Calculated properties

When CaBi<sub>4</sub>S<sub>7</sub> (calcium bismuth sulfide) (Cm) is calculated with r2SCAN+rVV10, the computed minimum direct band gap with spin-orbit coupling is 0.74 eV. When Ba<sub>2</sub>Cu<sub>2</sub>HfS<sub>5</sub> (barium copper hafnium sulfide) (C2/m) is calculated with DFT (r2SCAN), the atomic volume is 22.2 Å^3/atom. We ran DFT (r2SCAN) on LuBiO3 (R-3) and found that its maximum polar-mode LO frequency ω<sub>LO</sub> is 608 1/cm. When rock-salt LiI is calculated with r2SCAN+rVV10, the average frequency weighted by the Li partial VDOS is 187 1/cm and the average frequency weighted by the I partial VDOS is 66 1/cm. When Zn<sub>5</sub>TeSe<sub>4</sub> (R3m) is calculated with r2SCAN + spin-orbit coupling (remark: The undoped crystal's own electrons and holes change the coefficient by 10 μV/K or more up to 10¹⁸ per cm³ at 900 K, and the second set's often at heavier doping and lower temperature too. Those values hang on the gap, and on giving electrons and holes the same relaxation time. r2SCAN usually makes a gap too narrow. HSE06 gives these bands a gap of 1.17 eV), the intrinsic carrier conc. (T = 600 K) is 9.9e+15 cm^-3 and the intrinsic carrier conc. (T = 900 K) is 1.8e+17 cm^-3. When Ba<sub>3</sub>CoO<sub>5</sub> (barium cobalt oxide) (I4/mcm) is calculated with r2SCAN+U, the energy above the ground-state hull is 0.0 meV per atom and the density is 5.92 g cm⁻³. We ran DFT (r2SCAN) on Ba2Cu2O3 (C2/m) and found that its root-mean-square displacement of oxygen atoms along a at 298 K is 0.123 Å, its r.m.s. amplitude of vibration of oxygen parallel to the b axis at 298 K is 0.162 Å and its root mean square atomic displacement (O, ∥ c, 298 K) is 0.124 Å. We ran r2SCAN+U and HSE06 on CoAlW2O8 (P-1) and found that its high-frequency dielectric constant ε<sub>∞</sub> is 5.30, its ε<sub>ionic</sub> is 12.8, its refraction index is 2.30, its linear birefringence is 0.139, its reflectivity below the band gap is 0.156 and its α<sub>e</sub> is 17.7 Å³ per formula unit. When BaPr<sub>2</sub>PdO<sub>5</sub> (barium praseodymium palladium oxide) (P4/mbm) is calculated with DFT (r2SCAN), the phonon free energy at 50 K is 49 meV per atom, the phonon free energy at 100 K is 47 meV per atom, the phonon free energy at 200 K is 33 meV per atom, the phonon free energy at 298 K is 10 meV per atom, the phonon free energy at 600 K is -100 meV per atom and the phonon free energy at 1000 K is -303 meV per atom. When Pd<sub>7</sub>Se<sub>2</sub> (palladium selenide) (P2<sub>1</sub>/c) (calculated at 300 K) is calculated with DFT (r2SCAN) (remark: metallic, and in good metals electrons carry most of the heat; the lattice part leaves out scattering by electrons, so may be too high), the PBEsol Wiedemann-Franz electronic thermal conductivity κ<sub>el</sub> at room temperature is 8.8 W/(m·K), the a-axis phonon thermal conductivity κ<sub>ph</sub> is 0.79 W/(m·K), the κ<sub>lat</sub> (b axis) is 0.92 W/(m·K) and the LTC along the c-axis is 0.70 W/(m·K). When CaBi<sub>2</sub>Te<sub>4</sub> (calcium bismuth telluride) (R-3m) is calculated with r2SCAN+rVV10 (remark: without LO-TO splitting), the highest phonon wavenumber at q = 0 (without LO–TO splitting) is 200 1/cm. When ilmenite-type MnGeO<sub>3</sub> (R-3) is calculated with PBEsol+U, the high-frequency dielectric constant ε<sub>∞</sub> is 4.38, the ε<sub>ionic</sub> is 9.30, the refraction index is 2.09, the linear birefringence is 0.047, the reflectivity below the band gap is 0.125 and the α<sub>e</sub> is 6.67 Å³ per formula unit. As measured, MnGeO3 (orthopyroxene (enstatite type), Pbca) has a refractive index of 1.833 (single crystal, at 589 nm, middle principal value).